Computed values

According to r²SCAN, orthorhombic CuMnHfS4 (copper manganese hafnium sulfide) in Imma (remark: the magnetic order is undecided) has a largest atom-resolved magnetic moment of 3.76 μB, a magnetization of 0.00 T, an unsigned degree of spin polarisation at EF of 0.00 % and an energy gain of the FM state over the most stable alternative spin configuration of -2 meV per magnetic atom. At the r²SCAN level, trigonal Mg3Fe8Al intermetallic in P3m1 shows a largest atom-resolved magnetic moment of 2.68 μB, a magnetization of 1.35 T, an unsigned degree of spin polarisation at EF of 45 % and an energy gain of the FM state over the most stable alternative spin configuration of 7 meV per magnetic atom. According to r²SCAN, trigonal Ca3Ni2Zn2P4 (calcium nickel zinc phosphide) in P-3m1 (remark: the magnetic order is undecided) has a largest atom-resolved magnetic moment of 0.21 μB, a magnetization of 0.03 T, an unsigned degree of spin polarisation at EF of 38 % and an energy gain of the FM state over the most stable alternative spin configuration of 3 meV per magnetic atom. At the revTPSS level, LaFeB in I4/mmm (remark: the magnetic order is undecided) shows a largest atom-resolved magnetic moment of 0.23 μB, a magnetization of 0.00 T, an unsigned degree of spin polarisation at EF of 0.00 % and an energy gain of the FM state over the most stable alternative spin configuration of 0.0 meV per magnetic atom.